According to r2SCAN+rVV10 with HSE06 band edges, the trigonal SnS₂(0001)/cubic GaN(111)A interface has a valence band offset ΔEv (positive if lower in the substrate) of 0.750 eV and a conduction band offset ΔEc (positive if lower in the substrate) of 0.0292 eV.
According to r2SCAN, an YAs contact to InGaP₂(001) has an interface energy per unit area of -0.422 J m⁻².
According to r2SCAN+rVV10, cubic ScB₁₂(110) on top of SiC(110) (F-43m) (remark: this method failed a lab check: work of separation) has a separation work of 4.15 J m⁻².
At the r2SCAN+rVV10 with HSE06 band edges level, an orthorhombic Ag₃Sn(001)/cubic LiBr(100) Schottky contact (remark: this method failed a lab check: a barrier's change between two metals on one substrate) shows an electron Schottky barrier of 2.86 eV and a hole Schottky barrier of 3.27 eV.
At the r2SCAN+rVV10 level, orthorhombic VB(010) on top of α-CaF₂(110), fit 3 shows a closest atomic contact across the interface of 2.01 Å and an interfacial dipole energy of 2.18 eV.
According to r2SCAN+rVV10, P4/nmm SrHBr(001) on Fm-3m PbS(100) has a separation work of 0.337 J m⁻², a closest atomic contact across the interface of 3.21 Å and an interfacial dipole energy of 0.0474 eV.
At the r2SCAN+rVV10 with HSE06 band edges level, the PbFCl-type LaSF(001)/chalcopyrite MgGeAs₂(100) interface shows a valence band offset ΔEv (positive if lower in the substrate) of -2.15 eV and a conduction band offset ΔEc (positive if lower in the substrate) of -1.31 eV.
According to r2SCAN+rVV10 with HSE06 band edges, monolayer MoTe2 on Co(0001) (remark: this method failed a lab check: a barrier's change between two contacts, against spectra) has an electron Schottky barrier of 0.625 eV and a hole Schottky barrier of 0.751 eV.
According to r2SCAN, a Li contact to InAlP₂(001) has an interface energy per unit area of -2.48 J m⁻².
At the r2SCAN+rVV10 with HSE06 band edges level, the α-SrBr₂(001)/cubic Si(100) interface shows a valence band offset ΔEv (positive if lower in the substrate) of -2.98 eV and a conduction band offset ΔEc (positive if lower in the substrate) of 1.41 eV.
According to r2SCAN+rVV10, rhombohedral AlF₃(01-12) on top of cubic ZrO₂(110) has a separation work of 0.546 J m⁻², a closest atomic contact across the interface of 2.23 Å and an interfacial dipole energy of -0.572 eV.
At the r2SCAN+rVV10 with HSE06 band edges level, the tetragonal Ba₂SnO₄(001)/rhombohedral Ba₃Nb₂O₈(01-12) interface shows a valence band offset ΔEv (positive if lower in the substrate) of 1.79 eV and a conduction band offset ΔEc (positive if lower in the substrate) of 0.0263 eV.